First-principles data

1. La2C2H (space group C2/c): DFT-r2SCAN rms electron velocity at the Fermi level 3.35 10⁵ m/s, ωp,mid/ωp,min 1.7
2. NbNi₂Ir (space group Pmmn): DFT-r2SCAN rms electron velocity at the Fermi level 2.61 10⁵ m/s, plasma energy ratio max(ħω_p)/min(ħω_p) 1.01
3. Fe₂IrZn (space group P4/mmm): DFT-r2SCAN rms electron velocity at the Fermi level 2.22 10⁵ m/s
4. Li₂MnP₂ (space group I4̄2d): DFT-r2SCAN rms electron velocity at the Fermi level 3.61 10⁵ m/s, majority-minus-minority spin difference in the squared Drude plasma frequency Δ(ω_p²) 4.4 eV²
5. perovskite NaWO₃: DFT-r2SCAN rms electron velocity at the Fermi level 8.26 10⁵ m/s
6. Sc5Zr5Si6 (space group Amm2): DFT-r2SCAN rms electron velocity at the Fermi level 2.56 10⁵ m/s
7. NaPt3O4 (space group Pm-3n): DFT-r2SCAN rms electron velocity at the Fermi level 7.85 10⁵ m/s
8. Mn₃GaN (space group Pm3̄m): DFT-r2SCAN rms electron velocity at the Fermi level 4.29 10⁵ m/s, majority-minus-minority spin difference in the squared Drude plasma frequency Δ(ω_p²) 3.3 eV²